Simulation summary

Compound  Space group  Theory  Result
SrGaAlTeSe₃  Aem2, No. 39  PET-OMAD-S (machine-learned potential)  isotropic shear modulus μ (Hill approximation) 18.18 GPa; Young's modulus (Voigt–Reuss–Hill average) 45.40 GPa; isotropic Poisson ratio (VRH) 0.248; polycrystalline P-wave velocity 3.388 km/s; isotropic aggregate V_S 1.960 km/s; Debye temperature (elastic) 214.6 K
InB₃SbAs₃  Pm, No. 6  MACE-MPA-0 (machine-learned potential)  isotropic shear modulus μ (Hill approximation) 31.51 GPa; Young's modulus (Voigt–Reuss–Hill average) 83.86 GPa; isotropic Poisson ratio (VRH) 0.331; empirical Vickers hardness estimate 4.758 GPa; polycrystalline P-wave velocity 4.723 km/s; isotropic aggregate V_S 2.375 km/s